Calculations on Sm2C2Te [C2/c, #15] with DFT (r2SCAN) yield a rigidity modulus of 35 GPa and an E of 91 GPa.

Calculations on Pb3TiO5 [P21/m, #11] with DFT (r2SCAN) yield a rigidity modulus of 28 GPa and an E of 70 GPa.

With r²SCAN+rVV10, we obtain for MgZnS2 [Pmn21] a rigidity modulus of 26 GPa and an E of 70 GPa.

Calculations on La8SnBi5 [I-4, #82] with DFT (r2SCAN) yield a rigidity modulus of 26 GPa and an E of 66 GPa.

With r²SCAN+rVV10, we obtain for Y3ZrO [Pm-3m, #221] a rigidity modulus of 41 GPa and an E of 104 GPa.

Calculations on LiNbO3-type zinc metatitanate [R3c, #161] with DFT (r2SCAN) yield a rigidity modulus of 79 GPa and an E of 208 GPa.

Calculations on In16Ge15OsTe48 [P31m, #157] with r²SCAN+rVV10 yield a rigidity modulus of 15 GPa and an E of 38 GPa.

Calculations on CeNi [Cmcm, #63] with DFT (r2SCAN) yield a rigidity modulus of 14 GPa and an E of 40 GPa.

Calculations on Ta2W3Mo4 [P-3m1, #164] with DFT (r2SCAN) yield a rigidity modulus of 122 GPa and an E of 318 GPa.

With DFT (r2SCAN), we obtain for D019 WIr3 a rigidity modulus of 209 GPa and an E of 531 GPa.

Calculations on Gd3Pd5 [Cmcm, #63] with DFT (r2SCAN) yield a rigidity modulus of 25 GPa and an E of 70 GPa.

With r²SCAN+rVV10, we obtain for Y10Ge3Bi3 [P-62m, #189] a rigidity modulus of 41 GPa and an E of 103 GPa.